Simulation summary

At the HISS level, Cd on the Ga site paired with Cd on the Ga site (CdGa–CdGa) in wurtzite GaN (total magnetic moment 1 μB for q = -1 and 0 μB for q = -2) (remark: the pair isn't bound at some charges; this method missed its lab check) shows a (−1/−2) charge transition level above the VBM of 1.64 eV and a (−1/−2) charge transition level below the CBM of 2.42 eV.